Computed values

Crystal & Symmetry & System & Method & Remark & Result & experiment \\
\hline
MoOF$_{4}$ & C2/c & - & r2SCAN+rVV10 & doubtful: two programs disagree under rVV10 & formation enthalpy -2.63 eV per atom & MoOF4 (P21/c): formation enthalpy = -1380 kJ/mol, or -2.384 eV/atom (298 K) \\
Pd$_{5}$P & Cmme & - & HSE06 hybrid DFT & - & DOS near E$_{F}$ (about ±0.4 eV) 0.510 states/eV per atom & - \\
Zr3CrIn2C2 & P3m1 & - & r2SCAN meta-GGA & - & single-crystal elastic constant C13 60.58 GPa; single-crystal elastic constant C33 220.9 GPa; single-crystal elastic constant C44 77.54 GPa; highest spin moment of any atom 2.301 μ_B; Voigt-Reuss-Hill Poisson ratio ν$_{VRH}$ 0.214; polycrystalline P-wave velocity 5.835 km/s & - \\
MgPb$_{3}$S$_{4}$ & C2/m & +2% biaxial strain in the (001) plane, other dimensions held & HSE06 hybrid DFT & - & mean nearest-neighbor separation 2.723 Å; shortest Mg–neighbor distance in the first coordination shell 2.615 Å; maximum first-shell Mg–neighbour separation r$_{max}$ 2.795 Å & - \\
C$_{16}$H$_{4}$F$_{6}$P$_{2}$Se$_{2}$ & P$\bar{1}$ & - & rVV10 & doubtful: the cell isn't fully relaxed & direction-averaged hole mass m$_{h}$ (harmonic mean) 2.318 m0 & - \\
Lu$_{2}$SnSe & R$\bar{3}$m & - & HSE06 hybrid DFT & - & DOS near E$_{F}$ (about ±0.2 eV) 0.203 states/eV per atom; average v$_{F}$ 6.225 10⁵ m/s; Hill shear modulus 33.13 GPa; Hill-averaged Young's modulus 83.56 GPa; single-crystal elastic constant C11 88.29 GPa; single-crystal elastic constant C12 38.08 GPa & - \\
TlAlPAs & Cm & - & evGW0@r2SCAN & - & calculated energy band gap 0.90 eV & - \\
Zn2Si2P3Bi & C2 & - & PET-OMat-S (machine-learned potential) & - & bulk elastic modulus 67 GPa & - \\
MnGeO$_{2}$ & Cmc2$_{1}$ & - & MS0 & - & highest spin moment of any atom 4.401 μ_B & - \\
ordered InAs$_{0.875}$Sb$_{0.125}$ & I$\bar{4}$2m & - & DFT (PBEsol) & - & formation enthalpy -0.17 eV per atom & - \\
Ag$_{2}$S & Cmcm & - & TASK & doubtful & direction-averaged hole mass m$_{h}$ (harmonic mean) 1.068 m0 & Ag2S (α, acanthite, P21/c): hole mass = 1.096 m_e (polycrystal) \\
HfNbMn3Ge4 & Fmm2 & - & DFT (PBEsol) & - & formation enthalpy -0.36 eV per atom & - \\